V2Pd2AgAu in C2 by DFT-r2SCAN (remark: doubtful) => D(E) averaged from about 0.4 eV below to about 0.4 eV above EF 0.636 states/eV per atom, degree of spin polarisation around EF 8.88 %, largest local magnetic moment (spin contribution) 1.903 Bohr magnetons